Simulation summary

* SnAs₂O₇ in P2₁/c, monoclinic: r2SCAN G 35 GPa, Young's modulus E 81 GPa
* Al₂RuLi(3 3 1) surface in Fm3̄m, cubic: r2SCAN work function 3.97 eV
* InScLi₂O₄ in I4̄m2, tetragonal, Hᵢ center: r2SCAN (remark: may include the filling of a band) interstitial hydrogen binding energy -2.27 eV
* MoNaAs in P6₃/m, hexagonal: HSE06 calculated E_g 0.23 eV